Computed values

Task: estimate the r2SCAN meta-GGA result for InGaO3 (Cm) (-1.2% uniaxial strain along [010]).
Answer: directionally averaged hole effective mass (harmonic mean) 4.110 m₀

Q: What does DFT (PBEsol) give for monoclinic Zr<sub>4</sub>Hf<sub>3</sub>N<sub>7</sub> (C2/m) (biaxially strained by +1% in the (001) plane)?
A: The volume is 11.7 Å^3/atom.

Task: estimate the PBEsol+U result for Pb3HfTi2O9 (Cmmm) (remark: doubtful).
Answer: electron effective mass 0.80 m₀

Task: estimate the DFT (PBEsol) result for trigonal W<sub>2</sub>STe<sub>3</sub> (P-3m1) (remark: doubtful: it includes the strain energy of another functional's geometry).
Answer: enthalpy of formation -0.24 eV/atom

Q: What does DFT (PBEsol) give for rhombohedral Li<sub>2</sub>NbBiO<sub>6</sub> (R3) (biaxially strained by -1% in the (0001) plane)?
A: The calculated minimum direct band gap is 1.653 eV.

Task: estimate the DFT (PBE) result for RuPtGeSi (P4mm).
Answer: electronic density of states near the Fermi level (within about 0.2 eV) 0.405 states/eV per atom and mean Fermi speed 4.443 10⁵ m/s

Task: estimate the RPBE result for TaNbC (P3m1) (+3% biaxial strain in the (10-10) plane) (remark: doubtful: the k-mesh, or the interpolation on it, may be too coarse).
Answer: electronic density of states near the Fermi level (within about 0.2 eV) 0.318 states/eV per atom

When unstrained BeO (P63mc) is measured, the static permittivity is 6.8 (ceramic).
Q: What does DFT (PBEsol) give for β-beryllium oxide (biaxially strained by -2% in the (001) plane)?
A: The low-frequency dielectric constant is 6.7.

Task: estimate the r2SCAN meta-GGA result for rhombohedral SnSi<sub>7</sub> (R3).
Answer: volume 19.8 Å^3/atom

Task: estimate the DFT (PBEsol) result for cubic strontium stannate (Pm-3m).
Answer: min. optical phonon freq. at Γ (imag. as negative) 60.64 cm⁻¹, orientationally averaged electronic relative permittivity ε<sub>r</sub>,∞ 4.304, long-wavelength index of refraction (isotropic average) 2.075 and optical anisotropy Δn (n<sub>e</sub> − n<sub>o</sub>) 0.000

Task: estimate the rev-vdW-DF2 result for monoclinic Re<sub>2</sub>SeTe<sub>3</sub> (P2<sub>1</sub>/m).
Answer: enthalpy of formation -0.03 eV/atom

Task: estimate the r2SCAN meta-GGA result for Bi2Fe2Ga2O9 (Pbam).
Answer: magnetization M 0.00 μ_B/atom

Q: What does WC give for bcc potassium?
A: The electronic density of states near the Fermi level (within about 0.2 eV) is 0.748 states/eV per atom and the mean Fermi speed is 8.186 10⁵ m/s.

Q: What does SevenNet-0 (machine-learned potential) give for hexagonal gadolinium oxide (P-3m1) (-4.5% strain along [1-100], no Poisson relaxation)?
A: The min. optical phonon freq. at Γ (imag. as negative) is 95.89 cm⁻¹.

Task: estimate the DFT (PBE) result for Ti3MoCN (Imm2, No. 44) (+3% uniaxial strain along [010]).
Answer: volume 13.2 Å^3/atom

Task: estimate the DFT (PBEsol) result for hexagonal Al<sub>2</sub>ZnSnO<sub>6</sub> (P-6m2) (in the unit cell of Sc<sub>2</sub>ZnSnO<sub>6</sub>) (remark: doubtful).
Answer: electronic density of states near the Fermi level (within about 0.2 eV) 0.070 states/eV per atom